r2SCAN+rVV10 with HSE06 band edges predicts that Pm-3m BaSnO3(110) on a Fd-3m Ge(110) substrate, fit 2 has a VBO (film − the substrate) of -3.08 eV and a CBO (film − the substrate) of -1.17 eV.
r2SCAN+rVV10 with HSE06 band edges gives Fm-3m Cs2TeCl6(111) on a P-3m1 SnS2(0001) substrate a VBO (film − the substrate) of 0.681 eV and a CBO (film − the substrate) of 1.59 eV.
r2SCAN+rVV10 with HSE06 band edges gives Cm InGa3N4(010) [wurtzite (11-20)] on a Fm-3m LiBr(100) substrate a VBO (film − the substrate) of 1.41 eV and a CBO (film − the substrate) of -2.53 eV.
r2SCAN+rVV10 with HSE06 band edges predicts that Fm-3m BaO(100) on a P4_2/mnm SnO2(100) substrate, fit 2 has a VBO (film − the substrate) of 2.84 eV and a CBO (film − the substrate) of 3.21 eV.
r2SCAN+rVV10 with HSE06 band edges predicts that P4_2/mnm MgH2(100) on a F-43m CdSe(110) substrate has a VBO (film − the substrate) of -1.46 eV and a CBO (film − the substrate) of 2.03 eV.
r2SCAN+rVV10 with HSE06 band edges predicts that F-43m GaSb(110) on a P2_1/c Ba2TiO4(10-1) substrate has a VBO (film − the substrate) of 3.53 eV and a CBO (film − the substrate) of -1.62 eV.
r2SCAN+rVV10 with HSE06 band edges predicts that P6_3mc CdS(11-20) on a Fddd Sc2Te3(001) substrate has a VBO (film − the substrate) of -1.99 eV and a CBO (film − the substrate) of -0.126 eV.
r2SCAN+rVV10 with HSE06 band edges predicts that R-3m ScAlCO(11-20) on a P4_2/mnm NiF2(100) substrate has a VBO (film − the substrate) of 3.29 eV and a CBO (film − the substrate) of -1.53 eV.
r2SCAN+rVV10 with HSE06 band edges predicts that I4/mmm SrO2(001) on a F-43m BN(100) substrate, fit 2 has a VBO (film − the substrate) of 0.210 eV and a CBO (film − the substrate) of -0.877 eV.
r2SCAN+rVV10 with HSE06 band edges gives P-3m1 BaMg2As2(0001) on I-42d AgAlS2(110) a VBO (film − the substrate) of 0.933 eV and a CBO (film − the substrate) of -0.685 eV.
r2SCAN+rVV10 with HSE06 band edges predicts that F-43m LiZnP(110) on P42/mnm GeO2(110) has a VBO (film − the substrate) of 2.65 eV and a CBO (film − the substrate) of 0.756 eV.
r2SCAN+rVV10 with HSE06 band edges predicts that Pnma BaH2(100) on a P6_3/mmc MoSe2(0001) substrate has a VBO (film − the substrate) of -0.413 eV and a CBO (film − the substrate) of 2.07 eV.
r2SCAN+rVV10 with HSE06 band edges predicts that R-3m BaGeF6(11-20) on an I-42d CuGaS2(101) substrate has a VBO (film − the substrate) of -4.90 eV and a CBO (film − the substrate) of 1.47 eV.
r2SCAN+rVV10 with HSE06 band edges predicts that I-43d Bi4Ge3O12(100) on a Fm-3m MgO(100) substrate, fit 2 has a VBO (film − the substrate) of -0.175 eV and a CBO (film − the substrate) of -2.29 eV.
r2SCAN+rVV10 with HSE06 band edges gives R-3m AgInO2(01-12) on P42/mnm GeO2(100) a VBO (film − the substrate) of 1.66 eV and a CBO (film − the substrate) of -0.470 eV.
r2SCAN+rVV10 with HSE06 band edges predicts that F-43m BeTe(110) on Fm-3m MgS(100) has a VBO (film − the substrate) of 1.37 eV and a CBO (film − the substrate) of -0.0772 eV.